Computed values

B4 ZnO, P-for-O substitution
functional: DD-RSH-CAM
remark: this charge state isn't settled
nearest-neighbor P-Zn distance (charge state -1): 2.21 Å
P off-site displacement, q = -1: 0.05 Å